* Mg2Pb3S5 (space group No. 166), +2% uniaxial strain parallel to [1-100]: DFT (LDA) strain energy 2.160 meV atom⁻¹, axial stress under uniaxial loading (tensile positive) 1.587 GPa
* GeSi (space group No. 115), +1% uniaxial strain parallel to [100]: MACE-MPA-0 (machine-learned potential) strain energy 0.801 meV atom⁻¹, axial stress under uniaxial loading (tensile positive) 1.169 GPa
* As2Ga2In3P3 (space group No. 44), (001) plane strained biaxially by +2%, remaining dimensions unchanged: DFT-r2SCAN strain energy 9.041 meV atom⁻¹, average in-plane normal stress (+ tensile, − compressive) 2.827 GPa
* Al2Se4Te (space group No. 87), (001) plane strained biaxially by +2%, remaining dimensions unchanged: PET-MAD-S 1.6 (machine-learned potential) strain energy 2.787 meV atom⁻¹, average in-plane normal stress (+ tensile, − compressive) 0.776 GPa